Calculated properties

With DFT-HSE06, we obtain for a Rh3CuGa4(100) slab (space group No. 139) (film 4.0 angstroms in thickness) an electronic density of states near the Fermi level (within about 0.2 eV) of 0.349 states/eV per atom.
Calculations on HfTi2Fe3Ir2RhGa3 (space group Cm) with MACE-MPA-0 (machine-learned potential) yield a transverse acoustic velocity vT in polycrystalline form of 2.698 km/s and a ΘD (elastic) of 372.9 K.
Calculations on a bromine substitutional on sulfur (Br_S) (3-fold site) in TlCuHfS3 (space group No. 63) (on 1 of 18 sublattice sites) with DFT-r2SCAN (remark: doubtful) yield a total magnetic moment per cell of 0.332 Bohr magnetons and a maximum site-projected spin moment of 0.057 Bohr magnetons.
With DFT-PBEsol, we obtain for an AgNbSe3(100) slab (space group No. 63) (film 5.2 angstroms in thickness) a calculated electronic band gap of 0.0 eV.
With DFT-HSE06, we obtain for K2HOCl (space group No. 11) an enthalpy of formation of -1.6 eV per atom.
With DFT-PBEsol, we obtain for a PtGeS(010) slab (space group No. 29) (film 11.8 angstroms in thickness) an ionization potential of 5.3 eV.
With DFT-PBEsol, we obtain for a neutral Zn vacancy (8-fold site) in Ca2Au4Zn3Sn (space group P-4m2) (30-atom cell) an electronic density of states near the Fermi level (within about 0.4 eV) of 0.410 states/eV per atom.
Calculations on an ordered Ga0.75Al0.25P0.5Sb0.5(11-20) slab (space group No. 160) (film 10.2 angstroms in thickness) with DFT (LDA) (remark: doubtful: it includes the strain energy of another functional's geometry) yield a surface energy γ of 0.7 J/m².
With DFT-PBEsol, we obtain for a NaDySe2(11-20) slab (space group No. 166) (film 4.1 angstroms in thickness) a mean nearest-neighbour (NN) spacing of 2.727 Å, a separation of the film's two opposite outermost atomic planes of 2.297 Å and a shortest nearest-neighbor distance of 2.679 Å.
Calculations on TaPd3 (space group No. 59) with MS-PBEl yield an electronic density of states near the Fermi level (within about 0.2 eV) of 0.514 states/eV per atom.
With r2SCAN+SOC, we obtain for a neutral antimony-site vacancy (V_Sb) (site 4 of 4) in InGa4AlSb6 (space group No. 8) (36-atom host supercell, chemical potentials taken from the elemental phases) (remark: doubtful: it includes the strain energy of another functional's geometry) a formation enthalpy of 2.9 eV.
With DFT-r2SCAN, we obtain for a ScZrSnC(11-20) slab (space group No. 186) (film 5.0 angstroms in thickness) a mean nearest-neighbour (NN) spacing of 2.390 Å, a separation of the film's two opposite outermost atomic planes of 3.173 Å and a shortest nearest-neighbor distance of 2.125 Å.
Calculations on BaCoSe2O8 (space group No. 12) with B3PW91 yield a threshold energy for strong absorption (10 per micrometer) of 6.745 eV, a reflectivity R(λ = 589 nm) of 6.714 %, a refractive index at 589 nm of 1.699, an extinction coefficient k at 589 nm of 0.000, a refractive index at 193 nm of 1.978 and an extinction coefficient k at 193 nm of 0.065.
With DFT-r2SCAN, we obtain for a neutral Sn vacancy in CaCu3Sn4O12 (space group Im-3) (40-atom cell, from the pure elements) (remark: doubtful) a formation enthalpy of 8.1 eV.
Calculations on a neutral native cesium interstitial (Cs_i) in ordered Cs0.5K0.5MgSb (space group No. 99) (24-atom host supercell, chemical potentials taken from the elemental phases) with LAK (remark: doubtful: it includes the strain energy of another functional's geometry) yield a formation enthalpy of 2.6 eV.
Calculations on P substituting for Si (next to 2 Ge and 2 Si) in GeSi2 (space group P2/m) (1 in 16) with PET-OMAD-S (machine-learned potential) yield a substitutional energy of 0.3 eV.